DFT results

Within evGW@r2SCAN, Ag$_{2}$AlInS$_{2}$Te$_{2}$ (C2) is found to have a computed direct gap E$_{g}$,dir of 1.810 eV.